Calculated properties

With dielectric-dependent r2SCAN hybrid on r2SCAN geometries, we obtain for S on C's site at the threading edge (a-type) dislocation in SiC (P63mc) (4H polytype, Burgers vector 1/3⟨11-20⟩, line along [0001], glide plane (1-100), lowest core structure found, one defect per 10.1 Å of line) (remark: the same calculation in r2SCAN missed its lab check in Si; may not be converged with the cell's size; a better reconstructed core would probably bind less) an Eb to the dislocation (Eb > 0 attractive), EF at midgap, q_core = 0, q_bulk = +2 of 4.38 eV.

With dielectric-dependent r2SCAN hybrid on r2SCAN geometries, we obtain for Si-site Hf impurity at the 90-degree Shockley partial dislocation in Si (#227) (Burgers vector 1/6⟨112⟩, line along ⟨110⟩, glide plane (111), core structure: glide set, with the single-period reconstruction, one defect per 15.4 Å of line) (remark: the same calculation in r2SCAN missed its lab check) a defect–dislocation interaction energy at defect charge q = 0, with attraction counted as positive of 1.73 eV.